Calculated properties

- interstitial F at the coincidence interface of Si-terminated CoSi2(111) with N-terminated wurtzite AlN(000-1), 1 solute per 1.10 nm², 9:13 surface unit cell match, twist angle 13.9°, AlN strain 0.7% and 0.7%: r2SCAN (remark: not checked against measurements; an idealized interface, with no sites tried inside the AlN; a lower, rearranged form isn't counted; a lower, rearranged form on a fracture surface isn't counted; the conductor would break within itself first; includes a transfer of charge that parted faces wouldn't have) free-surface segregation energy from an interstitial site in bulk CoSi2 (negative if bound) (solute on the AlN fracture surface) -3.04 eV
- B interstitial at the coincidence-site interface between Si-terminated CoSi2(111) and N-terminated WC-type TaN(0001), 1 solute per 0.86 nm², 7:12 surface unit cell match, twist angle 10.9°, TaN strain -2.2% and -2.2%: r2SCAN (remark: not checked against measurements; an idealized interface, with no sites tried inside the TaN; a lower structure may exist; the clean interface may be only metastable; the conductor would break within itself first; the fracture surfaces are metastable) free-surface segregation energy from an interstitial site in bulk CoSi2 (negative if bound) (solute on the CoSi2 fracture surface) -1.96 eV
- fluorine incorporated interstitially at the coincidence phase boundary between Si-terminated, (111)-oriented CoSi2 and (0001)-oriented titanium, 0.86 nm² of interface per solute atom, supercell with 7:12 surface cells, rotation angle 10.9°, in-plane strains in Ti of -2.2% and -2.2%: r2SCAN (remark: not checked against measurements; an idealized interface, with no sites tried inside the Ti; the partner has distorted; the fracture surfaces are metastable; the host has moments that may be an artifact; the interface was relaxed in a higher electronic state; the conductor would break within itself first) free-surface segregation energy from an interstitial site in bulk CoSi2 (negative if bound) (solute on the CoSi2 fracture surface) -4.37 eV